Computed values

formula, case, method, remark, energy of the transition state relative to the neutral site alone and HCl in the gas [eV], energy of the final state relative to the neutral site alone and HCl in the gas [eV]
O vacancy in the near-interface region of crystalline monoclinic HfO2(001) on amorphous SiO2, "6.0 Å into the amorphous SiO2 from interface 1, total charge 0, reaction: Si-Si + HCl → Si-Cl + H-Si", HISS, one path at one site in one model; not checked against measurements, 1.85, -0.30